Computed values

YNbS4 in P2/c; GGA-PBEsol (remark: doubtful); direction-averaged optical dielectric constant 12.35; polarization-averaged long-wavelength refractive index 3.515
MgBeGe2As4 in I-4, on the lattice of MgBeGe2P4; r²SCAN (remark: doubtful); direction-averaged optical dielectric constant 10.37; polarization-averaged long-wavelength refractive index 3.220
chalcopyrite CuAlSe2, -1% biaxial strain in the (100) plane; GGA-PBEsol (remark: doubtful); direction-averaged optical dielectric constant 8.329; polarization-averaged long-wavelength refractive index 2.886 [expt.: unstrained CuAlSe2 (chalcopyrite, I-42d): electronic permittivity = 6.3 (from refractive index squared), refractive index = 2.6]
ordered Mg0.25Cd0.75Se0.5S0.5 in Cmm2; r²SCAN+D3(BJ)-ATM; direction-averaged optical dielectric constant 5.351; polarization-averaged long-wavelength refractive index 2.313
ordered Ba0.2Sr0.6Ca0.2O in Cm; r²SCAN+D3(BJ); direction-averaged optical dielectric constant 3.626; polarization-averaged long-wavelength refractive index 1.904
SrLiAuGeS2Se2 in P1; r²SCAN (remark: doubtful); direction-averaged optical dielectric constant 5.878; polarization-averaged long-wavelength refractive index 2.425
Na4BaAs2 in R-3m; GGA-PBEsol (remark: doubtful); direction-averaged optical dielectric constant 9.710; polarization-averaged long-wavelength refractive index 3.116
ordered Zn0.4Cd0.6Se0.2S0.8 in Cm; GGA-PBEsol (remark: doubtful); direction-averaged optical dielectric constant 6.586; polarization-averaged long-wavelength refractive index 2.566
high-temperature hexagonal BaAl2O4; r²SCAN; direction-averaged optical dielectric constant 2.856; polarization-averaged long-wavelength refractive index 1.690; birefringence (ne − no) 0.010 [expt.: BaAl2O4 (P63): refractive index = 1.683 (at 589 nm)]
ordered Ba0.5Ca0.5PtO3 in Amm2; r²SCAN+D3(BJ)-ATM; direction-averaged optical dielectric constant 7.068; polarization-averaged long-wavelength refractive index 2.659
Ba3Sr3As2PBr3 in Cm; r²SCAN; direction-averaged optical dielectric constant 5.139; polarization-averaged long-wavelength refractive index 2.267
RbMgAsBrCl5 in P1; GGA-PBEsol; direction-averaged optical dielectric constant 3.218; polarization-averaged long-wavelength refractive index 1.794
CsYHgBr6 in P312, at 2 GPa; GGA-PBEsol; direction-averaged optical dielectric constant 3.855; polarization-averaged long-wavelength refractive index 1.964; birefringence (ne − no) -0.111
ordered Mg0.5Zn0.5Se0.75S0.25 in C2; GGA-PBEsol; direction-averaged optical dielectric constant 5.680; polarization-averaged long-wavelength refractive index 2.383
K2HgCl4 in C2/m; r²SCAN+D3(BJ)-ATM; direction-averaged optical dielectric constant 2.874; polarization-averaged long-wavelength refractive index 1.695
SrCu2Te2 in P-3m1; GGA-PBEsol (remark: doubtful); direction-averaged optical dielectric constant 11.50; polarization-averaged long-wavelength refractive index 3.392
BaSrB2Se5 in P1; SG4; direction-averaged optical dielectric constant 4.822; polarization-averaged long-wavelength refractive index 2.196
RbKSe5 in Cm; GGA-PBEsol (remark: doubtful); direction-averaged optical dielectric constant 10.46; polarization-averaged long-wavelength refractive index 3.234
Zn4O3S in I-42m; BLYP (remark: doubtful); direction-averaged optical dielectric constant 5.362; polarization-averaged long-wavelength refractive index 2.316
KBrCl2 in R-3m; AM05; direction-averaged optical dielectric constant 2.586; polarization-averaged long-wavelength refractive index 1.608; birefringence (ne − no) 0.567
KBiO2 in C2/c; r²SCAN; direction-averaged optical dielectric constant 3.943; polarization-averaged long-wavelength refractive index 1.986
CaHg3F8 in Pm-3m; GGA-PBEsol; direction-averaged optical dielectric constant 3.328; polarization-averaged long-wavelength refractive index 1.824; birefringence (ne − no) 0.000
ordered FrNaTe0.75Se0.25 in I4mm; r²SCAN+D4; direction-averaged optical dielectric constant 4.125; polarization-averaged long-wavelength refractive index 2.031; birefringence (ne − no) -0.018
Zn3PCl2I in Pm; PBEsol+D3(BJ); direction-averaged optical dielectric constant 5.050; polarization-averaged long-wavelength refractive index 2.247